Simulation summary

crystal  symmetry  method  strongest infrared line [cm-1]  strongest infrared line's intensity [km/mol]  total infrared intensity [km/mol]  highest polar longitudinal frequency [cm-1]
Ba₄P₄Sn  P4₂/nmc  r2SCAN+rVV10 and r2SCAN  289  1398  4827  327
CaMoN₄Sr₂  Pmn2₁  DFT (r2SCAN)  619  2153  8054  861
Al2TeSe2  I41md  r2SCAN+rVV10 and r2SCAN  294  820  1540  443
BaZnFeF7  P21/c  r2SCAN+U and HSE06  475  359  2691  582
BiCaF₆  R-3  r2SCAN and HSE06  383  1119  2270  515
CaMo₂O₈Sr  I-4m2  DFT (r2SCAN)  831  3278  7244  946
LiScO2  I41/amd  DFT (r2SCAN)  310  1461  3818  767
In₂O₆W  P4₂/mnm  DFT (r2SCAN)  294  3835  12226  762